{"compound": "GdVO4", "space_group": "P4/nbm", "method": "DFT (r2SCAN)", "Gd root mean square displacement (1D RMSD) at 0 K [Å]": 0.031, "V root mean square displacement (1D RMSD) at 0 K [Å]": 0.038, "O root mean square displacement (1D RMSD) at 0 K [Å]": 0.057}